Computed values

SnPtS<sub>2</sub>Se<sub>2</sub> [C2/m], 2D sheet, 1-layer slab; vdW-DF2; cleavage energy: 0.33 J/m^2
GeSb<sub>2</sub>Se<sub>4</sub> [R3m], 2D sheet, 2-layer stack; LDA; cleavage energy: 0.38 J/m^2
1T-platinum diselenide, 2D sheet, 2-layer stack; PBE+D3(BJ); cleavage energy: 0.72 J/m^2
GeAsSe [Pnna], 2D sheet, 3-layer stack; PET-OMAD-S+D3(BJ) (machine-learned potential); cleavage energy: 0.59 J/m^2
Bi<sub>3</sub>SbTe<sub>6</sub> [Cm], 2D sheet, 2-layer stack; PBE+D3(BJ); cleavage energy: 0.46 J/m^2
ordered BiSbSe<sub>1.5</sub>Te<sub>1.5</sub> [Cm], 2D sheet, 2-layer stack; PBE+D3(BJ); cleavage energy: 0.47 J/m^2
NbOBrI [C2], 2D sheet, 2-layer stack; PBE+D3(BJ); cleavage energy: 0.27 J/m^2
titanium(III) oxychloride (TiOCl) [Pmmn], 2D sheet, 2-layer stack; PBE+D3(BJ) (remark: doubtful); cleavage energy: 0.33 J/m^2
MoPI [P6<sub>3</sub>mc], 2D sheet, 4-layer stack; rev-vdW-DF2; cleavage energy: 1.00 J/m^2
Ga2TeSe [P-3m1], sheet, 2 layers; PBE+D3(BJ); cleavage energy: 0.28 J/m^2
HfTiS4 [P2/m], sheet, 2 layers; PBE+D3(BJ); cleavage energy: 0.47 J/m^2
Zn<sub>2</sub>NCl [R3m], 2D sheet, 1-layer slab; PET-OMat-S+D3(BJ) (machine-learned potential); cleavage energy: 0.34 J/m^2
CuNi<sub>2</sub>I<sub>6</sub> [C2/m], 2D sheet, 2-layer stack; PBE+D3(BJ) (remark: not the ground state); cleavage energy: 0.30 J/m^2
ordered Hf<sub>0.5</sub>Zr<sub>0.5</sub>NI [R3m], 2D sheet, 2-layer stack; PBE+D3(BJ); cleavage energy: 0.36 J/m^2
TiSn2S6 [C2/m], sheet, 2 layers; PBE+D3(BJ); cleavage energy: 0.37 J/m^2
2H-WSSe, 2D sheet, 2-layer stack; PET-OMat-S+D3(BJ) (machine-learned potential); cleavage energy: 0.59 J/m^2
SnSSe [P3m1], 2D sheet, 2-layer stack; LDA; cleavage energy: 0.23 J/m^2
ordered Hf<sub>0.5</sub>Zr<sub>0.5</sub>SSe [Cm], 2D sheet, 2-layer stack; r2SCAN+D3(BJ); cleavage energy: 0.35 J/m^2
ordered Sb<sub>2</sub>Se<sub>1.5</sub>Te<sub>1.5</sub> [C2/m], 2D sheet, 2-layer stack; PBE+D3(BJ); cleavage energy: 0.44 J/m^2
AuAlSe<sub>2</sub> [Pmn2<sub>1</sub>], 2D sheet, 3-layer stack; SevenNet-0+D3(BJ) (machine-learned potential); cleavage energy: 0.51 J/m^2
germanium phosphide (GeP) [C2/m], 2D sheet, 1-layer slab; PET-OMat-S+D3(BJ) (machine-learned potential); cleavage energy: 0.40 J/m^2
antimony sulfide (Sb<sub>2</sub>S<sub>3</sub>) [C2/m], 2D sheet, 1-layer slab; PBE+D3(BJ); cleavage energy: 0.31 J/m^2
Mn<sub>2</sub>SbPSe<sub>6</sub> [R3], 2D sheet, 2-layer stack; rVV10; cleavage energy: 0.43 J/m^2
Zr2N2ClBr [R3m], sheet, 1 layer; LDA; cleavage energy: 0.21 J/m^2